{"compound": "2H-AlP", "system": "Pb_Al center, 1 of 18 replaced", "method": "rSCAN", "remark": "doubtful: it includes the strain energy of another functional's geometry", "energy of substitution [eV]": 2.81}
{"compound": "InGa₂As₃", "space_group": "No. 156", "system": "Sn_As center (site 5 of 6), 1 of 18 replaced", "method": "PBE+D3(BJ)", "remark": "doubtful: it includes the strain energy of another functional's geometry", "energy of substitution [eV]": 1.45}
{"compound": "LaTaN₂O", "space_group": "No. 69", "system": "Se_N center (6-fold site), 1 of 12 replaced", "method": "PBEsol", "energy of substitution [eV]": 2.49}
{"compound": "TaWN₂", "space_group": "No. 187", "system": "O_N center, 1 of 18 replaced", "method": "PBEsol", "energy of substitution [eV]": -0.07}
{"compound": "tetragonal rutile SnO₂", "system": "N_O center, 1 of 32 replaced", "method": "r2SCAN", "energy of substitution [eV]": 4.59}
{"compound": "LiScS₂", "space_group": "No. 166", "system": "O_S center, 1 of 26 replaced", "method": "r2SCAN", "energy of substitution [eV]": -1.91}
{"compound": "ZrSe₂", "space_group": "No. 164", "system": "Cl_Se center, +0.75% biaxial strain in the (0001) plane, 1/18 doping", "method": "SevenNet-0+D3(BJ) (machine-learned potential)", "energy of substitution [eV]": -0.89}
{"compound": "Sn₃Si₇", "space_group": "No. 160", "system": "Ga_Sn center (site 2 of 3), 1 of 12 replaced", "method": "LDA", "remark": "doubtful: it includes the strain energy of another functional's geometry", "energy of substitution [eV]": -0.12}
{"compound": "SnSi₅", "space_group": "No. 164", "system": "Al_Si center (site 4 of 5), 1 of 30 replaced", "method": "PET-OMat-S (machine-learned potential)", "energy of substitution [eV]": 0.40}
{"compound": "BaCaSb₄", "space_group": "No. 6", "system": "Bi_Sb center (site 4 of 4), 1 of 16 replaced", "method": "PBE", "energy of substitution [eV]": 0.10}
{"compound": "GeSi₂O₆", "space_group": "No. 5", "system": "Ga_Ge center, 1 of 4 replaced", "method": "LDA", "energy of substitution [eV]": 2.23}
{"compound": "WRuO₄", "space_group": "No. 65", "system": "F_O center (next to 2 Ru and 1 W), -2% biaxial strain in the (010) plane ({110} in the parent tetragonal cell), 1/16 doping", "method": "PBE", "energy of substitution [eV]": 0.34}
{"compound": "Zn₅S₃Se₂", "space_group": "No. 8", "system": "Cl_S center (site 2 of 3), 1 of 9 replaced", "method": "r2SCAN", "remark": "doubtful: it includes the strain energy of another functional's geometry", "energy of substitution [eV]": 1.80}
{"compound": "TiAu4", "space_group": "C2/m", "system": "Nb substituting for Ti, 1 in 6", "method": "PET-OMat-S (machine-learned potential)", "energy of substitution [eV]": 1.27}
{"compound": "Ba₃Sc₂S₆", "space_group": "No. 69", "system": "La_Ba center (13-fold site), 1 of 9 replaced", "method": "MACE-MPA-0+D3(BJ) (machine-learned potential)", "energy of substitution [eV]": 0.08}
{"compound": "TiSiC₂", "space_group": "No. 156", "system": "In_Ti center (site 2 of 3), 1 of 9 replaced", "method": "r2SCAN", "remark": "doubtful: it includes the strain energy of another functional's geometry", "energy of substitution [eV]": 3.61}
{"compound": "In₆PAs₅", "space_group": "No. 156", "system": "C_As center (site 2 of 5), 1 of 20 replaced", "method": "MACE-MPA-0 (machine-learned potential)", "energy of substitution [eV]": 2.88}
{"compound": "W₃MoSi₈", "space_group": "No. 47", "system": "Al_Si center (next to 1 Mo, 5 Si and 4 W), 1 of 16 replaced", "method": "PET-OMat-S (machine-learned potential)", "energy of substitution [eV]": 0.18}
{"compound": "MoSiC₂", "space_group": "No. 115", "system": "P_Mo center, 1 of 8 replaced", "method": "MACE-MPA-0 (machine-learned potential)", "energy of substitution [eV]": -0.21}
{"compound": "Mg₆AlSn", "space_group": "No. 187", "system": "Ag_Mg center (site 2 of 2), 1 of 18 replaced", "method": "PBE", "energy of substitution [eV]": -0.17}
{"compound": "ScAlCO", "space_group": "No. 166", "system": "As_C center, 1 of 8 replaced", "method": "AM05", "remark": "doubtful: it includes the strain energy of another functional's geometry", "energy of substitution [eV]": 1.00}
{"compound": "Ba2PbHfO6", "space_group": "Fm-3m", "system": "Sb substituting for Pb, 1 in 4", "method": "optB88-vdW", "remark": "doubtful: it includes the strain energy of another functional's geometry", "energy of substitution [eV]": -0.06}
{"compound": "GaAlSb2", "space_group": "P-4m2", "system": "Pb substituting for Ga, 1 in 8", "method": "PBE", "energy of substitution [eV]": 1.10}
{"compound": "In₃Ga₂AlP₆", "space_group": "No. 1", "system": "Sn_In center (site 1 of 2), 1 of 9 replaced", "method": "PBEsol", "remark": "doubtful", "energy of substitution [eV]": 1.17}